tetragonal Hf2CoRh (No. 123)
functional: DFT (r2SCAN)
unsigned quadrupole coupling constant (QCC) of Co: 5.74 MHz
highest zero-field quadrupole resonance frequency of the Co nuclei: 1.23 MHz
principal EFG component Vzz at the Rh site: -4.86 ×10²¹ V/m²
Rh-site field-gradient asymmetry parameter: 0.00

triclinic KSbH2Br8 (No. 2)
functional: r²SCAN+rVV10
unsigned quadrupole coupling constant (QCC) of Sb: 25.6 MHz
highest zero-field quadrupole resonance frequency of the Sb nuclei: 7.29 MHz
principal EFG component Vzz at the H site: 1.62 ×10²¹ V/m²
H-site field-gradient asymmetry parameter: 0.01
unsigned quadrupole coupling constant (QCC) of H: 0.112 MHz
highest zero-field quadrupole resonance frequency of the H nuclei: 0.085 MHz

Ca2Pd3Ge (R-3m)
functional: DFT (r2SCAN)
unsigned quadrupole coupling constant (QCC) of Ge: 0.258 MHz
highest zero-field quadrupole resonance frequency of the Ge nuclei: 0.043 MHz

trigonal RbPbInBr6 (No. 163)
functional: r²SCAN+rVV10
unsigned quadrupole coupling constant (QCC) of Br: 160 MHz
highest zero-field quadrupole resonance frequency of the Br nuclei: 88.0 MHz

monoclinic RbCrP2Se5S2 (No. 5)
functional: r²SCAN+rVV10
unsigned quadrupole coupling constant (QCC) of S: 30.6 MHz
highest zero-field quadrupole resonance frequency of the S nuclei: 15.7 MHz

monoclinic La2Pd6Ge (No. 12)
functional: DFT (r2SCAN)
unsigned quadrupole coupling constant (QCC) of Ge: 31.3 MHz
highest zero-field quadrupole resonance frequency of the Ge nuclei: 5.13 MHz

monoclinic Ti2TaTe6 (No. 12)
functional: r²SCAN+rVV10
unsigned quadrupole coupling constant (QCC) of Ta: 1357 MHz
highest zero-field quadrupole resonance frequency of the Ta nuclei: 288 MHz

orthorhombic TiCrCo (No. 74)
functional: DFT (r2SCAN)
unsigned quadrupole coupling constant (QCC) of Cr: 9.47 MHz
highest zero-field quadrupole resonance frequency of the Cr nuclei: 5.45 MHz
principal EFG component Vzz at the Co site: -3.45 ×10²¹ V/m²
Co-site field-gradient asymmetry parameter: 0.85
unsigned quadrupole coupling constant (QCC) of Co: 35.1 MHz
highest zero-field quadrupole resonance frequency of the Co nuclei: 6.94 MHz

orthorhombic NbMo2 (No. 69)
functional: DFT (r2SCAN)
unsigned quadrupole coupling constant (QCC) of Mo: 0.643 MHz
highest zero-field quadrupole resonance frequency of the Mo nuclei: 0.189 MHz

LaNi2Cu4 (I4/mmm)
functional: DFT (r2SCAN)
unsigned quadrupole coupling constant (QCC) of Ni: 2.70 MHz
highest zero-field quadrupole resonance frequency of the Ni nuclei: 1.35 MHz
principal EFG component Vzz at the Cu site: 5.47 ×10²¹ V/m²
Cu-site field-gradient asymmetry parameter: 0.93
unsigned quadrupole coupling constant (QCC) of Cu: 29.1 MHz
highest zero-field quadrupole resonance frequency of the Cu nuclei: 16.5 MHz

V2CoPt (P4/mmm)
functional: DFT (r2SCAN)
unsigned quadrupole coupling constant (QCC) of Co: 16.6 MHz
highest zero-field quadrupole resonance frequency of the Co nuclei: 3.56 MHz

tetragonal CuAlAsO (No. 129)
functional: DFT (r2SCAN)
unsigned quadrupole coupling constant (QCC) of Al: 8.13 MHz
highest zero-field quadrupole resonance frequency of the Al nuclei: 2.44 MHz
principal EFG component Vzz at the As site: -12.4 ×10²¹ V/m²
As-site field-gradient asymmetry parameter: 0.00
unsigned quadrupole coupling constant (QCC) of As: 93.6 MHz
highest zero-field quadrupole resonance frequency of the As nuclei: 46.8 MHz